First-principles data

r²SCAN+rVV10 on r²SCAN geometries predicts that cleavage through a sheet of Cu on Ag sites in the (111) plane of Ag (space group Fm-3m) (3.42 Cu per nm² or 1 per 4 primitive cells of the plane, neutral cell, cut between atomic planes 2.37 Å apart) (remark: not checked against measurements) has a rigid ΔW_sep per Cu atom (doped minus pure crystal) of 0.20 eV, a critical stress σc for rigid cleavage, estimated at the r²SCAN peak-stress opening of 14.8 GPa and a relative change in cohesive strength vs. the pure crystal (estimated at the r2SCAN peak-stress separation) of 6.0 %.